Simulation summary

## an Al dangling bond (backed by three N) near the interface of Si3N4 on the polar faces of Al0.25Ga0.75N, 0.7 Å into the Al0.25Ga0.75N from interface 1, the metal face, (0001), of Al0.25Ga0.75N against Si3N4, total charge 0, reaction: Al-H + HF → Al-F + H2
r²SCAN+rVV10 results
remark: one path at one site in one model; not checked against measurements
reaction energy from separated reactants to separated products: -2.02 eV

## a Si dangling bond (backed by two Si and one O) near the interface of Hf0.5Zr0.5O2/SiO2 on Si(001), 0.6 Å into the Si from interface 1, the upper (001) face of Si against SiO2, total charge 0, reaction: Si• + H2 → Si-H + H
r²SCAN+rVV10 results
remark: one path at one site in one model; the same calculation in HSE06 missed its lab check
reaction energy from separated reactants to separated products: 1.09 eV